Calculated properties

Sc4CoIr2Zn (R-3m, no. 166) was studied in DFT (r2SCAN), where its magnitude of the Zn quadrupole coupling constant equals 1.62 MHz and its highest nuclear quadrupole resonance frequency of zinc equals 0.487 MHz.
Within r2SCAN + SOC, Na2LiAuSe2 (Ibam) is found to have a valence-band spin splitting of 0.00 meV, a valence-band spin-splitting coefficient α of 0.00 eV Å, a spin splitting of the conduction band of 0.00 meV and a conduction-band spin-splitting coefficient α of 0.00 eV Å.
Within r2SCAN+rVV10, Sn2AsSe (R-3m) is found to have an atomic volume of 24.8 Å³ per atom.
Within DFT (r2SCAN), Mg2MoB6 (P6/mmm, no. 191) is found to have a 11 component of the elastic stiffness tensor in Voigt notation of 539 GPa, a 12 component of the elastic stiffness tensor in Voigt notation of 73.1 GPa, a 13 component of the elastic stiffness tensor in Voigt notation of 64.8 GPa, a 33 component of the elastic stiffness tensor in Voigt notation of 349 GPa and a 44 component of the elastic stiffness tensor in Voigt notation of 156 GPa.
Within r2SCAN+rVV10, ordered Ba3PdI1.5Br0.5 (C2/m, no. 12) is found to have an average volume of barium atoms by Bader partitioning of 31.6 Å³, an average volume of palladium atoms by Bader partitioning of 45.5 Å³, an average volume of iodine atoms by Bader partitioning of 53.8 Å³ and an average volume of bromine atoms by Bader partitioning of 39.9 Å³.
Within r2SCAN+rVV10, Ag2CuSnSe3S (Cm, no. 8) is found to have a density of states at the Fermi energy of 0.57 per eV per atom.
Within DFT (r2SCAN), SrRhGa4Ge2 (P4/mmm, no. 123) is found to have a 11 component of the elastic stiffness tensor in Voigt notation of 118 GPa, a 12 component of the elastic stiffness tensor in Voigt notation of 54.6 GPa, a 13 component of the elastic stiffness tensor in Voigt notation of 64.8 GPa, a 33 component of the elastic stiffness tensor in Voigt notation of 114 GPa, a 44 component of the elastic stiffness tensor in Voigt notation of 15.6 GPa and a 66 component of the elastic stiffness tensor in Voigt notation of 33.1 GPa.
CaMg4Pt2 (P42/mnm, no. 136) was studied in DFT (r2SCAN), where its formation enthalpy equals -0.68 eV per atom.
Within DFT (r2SCAN), NbVMn4 (F-43m, no. 216) is found to have an imaginary part of the interband dielectric function at 0.5 eV of 97, an imaginary part of the interband dielectric function at 0.75 eV of 74, an imaginary part of the interband dielectric function at 1 eV of 61, an imaginary part of the interband dielectric function at 1.25 eV of 45, an imaginary part of the interband dielectric function at 1.5 eV of 35 and an imaginary part of the interband dielectric function at 2 eV of 31.
Within DFT (r2SCAN), Lu-123 (Ba2LuCu3O7) is found to have a ρλ along the worst axis of 333 ×10⁻¹⁶ Ω m².
Within DFT (r2SCAN), Sr2Ni2GeN (Immm, no. 71) is found to have a L* value of 77, an a* (CIELAB colour) of -7, a yellowness (b*) of 9 and a chroma in the CIE L*a*b* colour space of 11.
SrIrAl4 (Pmma, no. 51) was studied in DFT (r2SCAN), where its formation enthalpy equals -0.62 eV per atom.
Within DFT (r2SCAN), Cu2TiS4 (Imma, no. 74) is found to have a ⟨q_Bader⟩(Cu) of 0.69 e, a ⟨q_Bader⟩(Ti) of 1.85 e and a ⟨q_Bader⟩(S) of -0.81 e.
Within r2SCAN+U, Ca2Fe2O5 (Pnma) is found to have a bulk modulus B of 138 GPa.
VPd12Ag3 (P4/mmm) was studied in DFT (r2SCAN), where its atomic volume equals 15.2 Å³ per atom.
Ca4Au3Al (Pmm2, no. 25) was studied in DFT (r2SCAN), where its L* value equals 80, its a* (CIELAB colour) equals 5, its yellowness (b*) equals 13 and its chroma in the CIE L*a*b* colour space equals 14.